Calculated properties

Ruthenium atoms randomly occupying iridium lattice sites in cubic Ir (Fm-3m) (concentration of 5.8 per 100 host sites) was studied in DFT (PBEsol), where its closest Ru···Ru contact equals 2.67 Å, its smallest separation between any ruthenium atom and its nearest iridium neighbour equals 2.67 Å and its closest Ir···Ir contact equals 2.67 Å.
Within DFT (PBEsol), ruthenium atoms randomly occupying titanium lattice sites in cubic TiN (Fm-3m) (defect-to-lattice-site ratio 2.9:100, corresponding to 6% of the titanium positions) is found to have a closest Ru···Ru contact of 3.11 Å, a smallest separation between any ruthenium atom and its nearest titanium neighbour of 2.80 Å, a smallest separation between any ruthenium atom and its nearest nitrogen neighbour of 2.09 Å, a closest Ti···Ti contact of 2.87 Å, a smallest separation between any titanium atom and its nearest nitrogen neighbour of 2.01 Å and a closest N···N contact of 2.87 Å.